Mg2Sc2Ir4B (space group #139), magnesium-site aluminum (AlMg), 1 in 8 by PET-OMAD-S (machine-learned potential) → substitution energy -0.84 eV
Mn2SnS4 (space group #65), sulfur-site bromine (BrS) (5-fold site), 1 in 16 by PBEsol → substitution energy 0.03 eV
Sr2Pd4Zn3Al (space group #115), aluminum-site thallium (TlAl), 1 in 4 by MS-PBEl (remark: doubtful: it includes the strain energy of another functional's geometry) → substitution energy 0.87 eV
wurtzite GaAs, gallium-site palladium (PdGa), 1 in 18 by r²SCAN → substitution energy 1.90 eV
La3Y5S8 (space group #166), sulfur-site tellurium (TeS) (next to 2 La and 4 Y), 1 in 16 by r²SCAN → substitution energy 1.84 eV
In2Al4AsSb5 (space group #1), indium-site magnesium (MgIn) (next to 1 As and 3 Sb), 1 in 4 by SevenNet-0 (machine-learned potential) → substitution energy -0.54 eV
Y2Pt3Pd3 (space group #47), platinum-site silver (AgPt) (site 3 of 3), 1 in 12 by r2SCAN+SOC → substitution energy 0.65 eV
wurtzite BP (space group #186), boron-site antimony (SbB), 1 in 36 by PBEsol (remark: doubtful) → substitution energy 6.19 eV
Y4Zn3Sn (space group R-3m), Ca substituting for Y (next to 1 Sn, 6 Y and 7 Zn), 1 in 16 by PBEsol → substitution energy 0.31 eV
Mn2Ga5 (space group #127), manganese-site titanium (TiMn), 1 in 12 by r²SCAN (remark: doubtful) → substitution energy -0.91 eV
AlB2-type MgB2 (space group P6/mmm), F substituting for B, 1 in 48 by r²SCAN → substitution energy -1.62 eV
WRuCu2Al6 (space group #5), copper-site nickel (NiCu) (14-fold site), 1 in 6 by PBEsol → substitution energy -0.77 eV
Ti2NbCo6Pt3 (space group #6), platinum-site nickel (NiPt) (next to 8 Co, 2 Nb and 2 Ti), 1 in 6 by PBEsol (remark: doubtful: the cells may be in different spin or electronic states, so their differences needn't come from the stated change) → substitution energy 0.77 eV
WMo3S7Te (space group Pm), Bi substituting for Mo (site 2 of 3), 1 in 12 by rVV10 → substitution energy 5.18 eV
Pt5Sn2 (space group #123), platinum-site gold (AuPt) (12-fold site), 1 in 20 by r²SCAN → substitution energy 0.61 eV
stannite-type Cu2HgSnTe4, tellurium-site selenium (SeTe), 1 in 16 by SG4 (remark: doubtful: it includes the strain energy of another functional's geometry) → substitution energy -0.22 eV
LaGa2Si2 (space group P-3m1), Sb substituting for Si, 1 in 18 by HSE06 (remark: doubtful: it includes the strain energy of another functional's geometry) → substitution energy -0.23 eV
CuO (space group #131), copper-site silver (AgCu), 1 in 16 by PBEsol → substitution energy 1.03 eV
LiInSi2O6 (space group #15), indium-site zinc (ZnIn), 1 in 4 by r2SCAN+rVV10 → substitution energy 2.90 eV
Y6SiS5 (space group #12), yttrium-site bismuth (BiY) (site 1 of 2), 1 in 18 by MACE-MPA-0 (machine-learned potential) → substitution energy 3.66 eV
YSc3In2N6 (space group #156), nitrogen-site oxygen (ON) (site 1 of 6), 1 in 24 by SevenNet-0 (machine-learned potential) → substitution energy -2.40 eV
Al6As5Sb (space group #25), aluminum-site germanium (GeAl) (site 1 of 4), 1 in 12 by PBEsol → substitution energy 1.39 eV
L12 VPt3, platinum-site tungsten (W_{Pt}), 1 in 24 by SOGGA (remark: doubtful: it includes the strain energy of another functional's geometry) → substitution energy 0.46 eV
Ba3UAgS6 (space group #167), silver-site cadmium (CdAg), 1 in 4 by MACE-MPA-0 (machine-learned potential) → substitution energy -0.34 eV